First-principles data

- cubic germanium (Fd-3m, No. 227), in compression along [111], other stresses relaxed: DFT (r2SCAN) min. Ge-Ge distance at max. stress (neighbors defined at zero strain) 2.34 angstrom, largest separation of initially neighboring germanium atoms at the highest stress reached 2.46 angstrom